Relaxed structures from a DFT study of Ge on Al's site next to La on Al's site in Al2O3 (R-3c)

They can include metastable forms, forms that only their symmetry keeps from distorting, and reference structures, such as a clean host or a free molecule. Many lattices were held, and may come from another functional. Learned potentials proposed many of the starting structures, and made any amorphous part.

A supercell with the defect (74 Al, 1 Ge, 1 La and 114 O atoms, charge +2, net moment 1 μB), relaxed in HSE06:
190
Lattice="4.7596 10.9917 -4.3321 7.1393 -9.6178 -4.3321 -11.8989 -1.374 -4.3321" pbc="T T T"
Al 0.01 0.016 -11.088
Al 0.007 -2.763 -10.6
Al -2.36 1.38 -10.604
Al 2.388 1.364 -10.585
O -3.11 -5.371 -9.753
O -0.925 -4.129 -9.763
O 1.657 -2.862 -9.757
O 4.046 -1.262 -9.751
O 1.458 -0.012 -9.754
O 6.244 0.001 -9.772
O -0.709 1.267 -9.766
O -3.101 2.852 -9.76
O -0.928 4.116 -9.757
O -3.107 -2.84 -9.731
O -0.739 -1.271 -9.729
O -3.281 -0.011 -9.737
O 4.04 1.257 -9.746
O 1.656 2.828 -9.736
O -3.128 5.366 -9.746
Al -4.763 -5.501 -8.908
Al 0.002 -5.489 -8.907
Al 2.399 -1.383 -8.911
Al 7.14 -1.377 -8.911
Al 4.756 2.746 -8.899
Al -4.756 2.756 -8.944
Al 0.005 2.757 -8.917
Al -2.432 6.857 -8.91
Ge -2.377 -1.377 -8.825
Al -4.749 -8.242 -8.417
Al -2.374 -4.166 -8.424
Al 2.39 -4.125 -8.434
Al -4.809 0.017 -8.448
Al 0.054 0.024 -8.435
Al 4.762 0 -8.424
Al 9.526 -0.003 -8.407
Al -2.383 4.147 -8.449
Al 2.376 4.076 -8.415
Al -4.765 8.254 -8.41
O -1.638 -0.028 -7.65
O -3.834 -9.619 -7.59
O -6.403 -8.366 -7.593
O -1.664 -8.356 -7.57
O -4.03 -6.767 -7.581
O 0.723 -6.751 -7.572
O -6.219 -5.51 -7.597
O -1.458 -5.504 -7.569
O 3.32 -5.497 -7.585
O -4.042 -4.261 -7.607
O 0.746 -4.251 -7.598
O 5.512 -4.229 -7.57
O -1.601 -2.668 -7.632
O -6.425 -2.634 -7.594
O 3.135 -2.644 -7.601
O 7.885 -2.623 -7.576
O -3.9 -1.388 -7.643
O 0.96 -1.377 -7.608
O 5.695 -1.371 -7.592
O 10.442 -1.373 -7.582
O -6.417 -0.101 -7.574
O 3.124 -0.115 -7.584
O 7.877 -0.11 -7.587
O -4.052 1.506 -7.626
O 0.738 1.485 -7.564
O 5.491 1.483 -7.594
O 10.256 1.48 -7.584
O -6.241 2.745 -7.596
O 3.311 2.737 -7.574
O 8.073 2.731 -7.579
O -1.439 2.788 -7.608
O -4.043 4.017 -7.601
O 0.733 3.996 -7.567
O 5.489 4.007 -7.572
O -6.416 5.607 -7.593
O -1.66 5.607 -7.573
O 3.108 5.593 -7.576
O -3.841 6.874 -7.58
O -6.42 8.133 -7.573
O -1.657 8.137 -7.579
O -4.028 9.732 -7.569
O 0.916 6.834 -7.528
Al -2.378 1.479 -6.856
Al -7.137 -6.875 -6.753
Al -4.814 -2.817 -6.777
Al 0.087 -2.768 -6.769
Al 9.538 -2.758 -6.753
Al 7.126 1.366 -6.765
Al -2.391 -6.881 -6.725
Al 2.365 -6.837 -6.708
Al 4.773 -2.744 -6.74
Al -7.167 1.377 -6.73
Al 2.406 1.365 -6.733
Al -4.764 5.504 -6.749
Al -0.016 5.469 -6.722
Al 4.764 5.491 -6.737
Al -2.383 9.616 -6.729
Al -4.773 -5.51 -6.255
Al -0.007 -5.5 -6.254
Al -7.131 -1.361 -6.26
Al 2.411 -1.389 -6.26
Al 7.129 -1.369 -6.269
Al 0.024 2.74 -6.251
Al -9.527 2.758 -6.253
Al -4.852 2.771 -6.32
Al 4.766 2.755 -6.26
Al -2.372 6.87 -6.26
Al 7.136 6.87 -6.258
Al 2.379 -9.58 -6.211
Al 4.77 -5.494 -6.224
Al 2.356 6.839 -6.241
La -2.411 -1.303 -5.646
O -3.145 2.761 -5.542
O 4.041 -9.739 -5.428
O 6.406 -8.154 -5.448
O 1.647 -8.124 -5.386
O -0.922 -6.873 -5.404
O 3.845 -6.867 -5.403
O -3.121 -5.682 -5.402
O 1.651 -5.617 -5.411
O 6.422 -5.622 -5.415
O -5.604 -4.051 -5.441
O -0.734 -3.983 -5.433
O 4.062 -4.019 -5.412
O -3.495 -3.119 -5.405
O 1.567 -2.826 -5.439
O -8.059 -2.73 -5.408
O 6.228 -2.744 -5.422
O -10.233 -1.482 -5.39
O -5.432 -1.458 -5.436
O -0.304 -1.477 -5.399
O 4.05 -1.492 -5.422
O -7.867 0.116 -5.403
O 1.736 0.133 -5.408
O 6.404 0.122 -5.438
O -3.328 0.689 -5.358
O -10.439 1.37 -5.413
O -5.75 1.428 -5.406
O -0.949 1.352 -5.417
O 3.868 1.39 -5.408
O 1.66 2.631 -5.402
O 6.424 2.634 -5.435
O -7.896 2.653 -5.405
O -5.499 4.242 -5.431
O -0.731 4.216 -5.405
O 4.029 4.237 -5.417
O -3.297 5.49 -5.418
O 1.454 5.479 -5.394
O 6.209 5.497 -5.421
O -0.729 6.747 -5.403
O 4.02 6.77 -5.438
O 1.656 8.354 -5.434
O 6.42 8.356 -5.403
O 3.838 9.612 -5.427
Al 4.769 -8.244 -4.573
Al 2.427 -4.159 -4.572
Al -9.516 0 -4.563
Al 4.76 -0.007 -4.582
Al 2.386 4.117 -4.567
Al 4.767 8.238 -4.579
Al -2.372 -4.248 -4.543
Al -4.906 0.09 -4.502
Al 0.145 0.052 -4.541
Al -2.346 4.2 -4.52
Al 2.378 -6.884 -4.075
Al -4.807 -2.838 -4.09
Al 0.107 -2.756 -4.087
Al 4.76 -2.756 -4.096
Al -7.192 1.417 -4.081
Al 2.432 1.39 -4.088
Al 0.028 5.505 -4.077
Al 4.752 5.496 -4.103
Al -2.344 1.409 -3.945
O -1.656 -2.814 -3.358
O -3.968 -1.255 -3.381
O 3.113 -5.398 -3.252
O -1.479 -0.06 -3.338
O 3.11 5.383 -3.258
O 0.936 -4.135 -3.244
O 3.124 -2.87 -3.236
O 0.775 -1.251 -3.197
O -6.232 0.025 -3.23
O 3.318 0.007 -3.241
O -4.039 1.292 -3.169
O 0.744 1.265 -3.246
O -1.639 2.881 -3.245
O 3.107 2.868 -3.24
O 0.927 4.122 -3.238
Al -2.376 -1.4 -2.367
Al 2.421 -1.377 -2.387
Al 0.028 2.753 -2.387
Al 0.046 -0.023 -1.895
